| Formula | Space group | Case | Method | Remark | Result |
|---|---|---|---|---|---|
| Zr2HfSrN4 | R3m | Ti incorporated on the Zr sublattice (site 2 of 2), 1 in every 8 substituted | r2SCAN+SOC | doubtful: it includes the strain energy of another functional's geometry | substitution energy E_sub 0.7 eV |
| Al3V2 | P4/m | Ge incorporated on the Al sublattice (next to 6 Al and 6 V), 1 in every 18 substituted | hybrid DFT (HSE06) | - | near-Fermi-level density of states (DOS, window half-width ≈ 0.4 eV) 0.436 states/eV per atom |
| Zn8TiMg3 | P3m1 | Sn incorporated on the Mg sublattice (next to 4 Mg and 12 Zn), 1 in every 9 substituted | optB88-vdW | doubtful: it includes the strain energy of another functional's geometry | substitution energy E_sub 0.6 eV |
| Sn2Pb3MgS6 | P3m1 | Se incorporated on the S sublattice (site 6 of 6), 1 in every 18 substituted | PET-OMat-S (machine-learned potential) | - | substitution energy E_sub 0.1 eV |
| Ta2VO6 | P42/mnm | Ga substituting for V, 1 in 4 | DFT (PBEsol) | not the ground state; doubtful: the moment doesn't fit the electron count, so bands are partly filled on this k-mesh | net spin magnetisation per cell 8.74 μ_B; maximum local spin moment 1.861 μ_B |
| Fe5Ni | - | (010) film, about 15 Å thick ({110} on the underlying cubic axes), with Mn for the outermost Fe | hybrid DFT (HSE06) | doubtful: the result may owe much to the strain of another method's geometry | near-Fermi-level density of states (DOS, window half-width ≈ 0.2 eV) 0.344 states/eV per atom; spin polarization ratio near the Fermi energy -44.39 %; maximum local spin moment 3.970 μ_B |
| Pd4La2Ge3As | P4mm | neutral vacant La site (next to 8 Ge and 8 Pd), supercell of 30 atoms | v2-sregTM | - | near-Fermi-level density of states (DOS, window half-width ≈ 0.4 eV) 0.549 states/eV per atom |
| CoSc7Cl12 | R-3 | Ti incorporated on the Sc sublattice (next to 5 Cl and 1 Co), 1 in every 14 substituted | hybrid DFT (HSE06) | - | unit-cell edge length a 13.28 Å; c-axis length 9.248 Å; doped-site bond distance d_avg, averaged over the 6 nearest neighbours 2.592 Å; relative change in volume per atom -0.880 % |
| In7Rh4Y3 | P-1 | - | vdW-DF-cx | - | near-Fermi-level density of states (DOS, window half-width ≈ 0.4 eV) 0.568 states/eV per atom |
| ZnPt4Sc5 | P4/mmm | (101)-oriented surface, film 13.0 angstroms in thickness | PET-OMat-S (machine-learned potential) | - | specific surface energy 1.6 J m⁻² |
| NbPtGe | P21/m | neutral Nb vacancy (next to 5 Ge and 5 Pt), 36-atom cell, from the pure elements | DFT (r2SCAN) | - | defect formation energy 0.8 eV |
| ScOCl | Pmmn | - | rVV10 | doubtful | hole effective mass (harmonic mean over directions) 0.893 m_0 |
| NbTiCAs | P-3m1 | (11-20)-oriented surface, film 4.9 angstroms in thickness | hybrid DFT (HSE06) | - | calculated band gap 0.0 eV |
| AgRbO2 | Cmcm | (100)-oriented surface, film 9.3 angstroms in thickness | hybrid DFT (HSE06) | - | specific surface energy 0.2 J m⁻² |
| rhombohedral Al4C3 | R-3m | S incorporated on the C sublattice (6-fold site), 1 in every 21 substituted | hybrid DFT (HSE06) | doubtful: it includes the strain energy of another functional's geometry | substitution energy E_sub 1.6 eV |
| Al4Ni | I4/mmm | - | PBEsol+DMFT | - | largest long-lived d-shell local moment in the paramagnetic state 0.017 μ_B; maximum equal-time d-shell moment 0.929 μ_B; quasiparticle mass enhancement 1/Z 1.047 |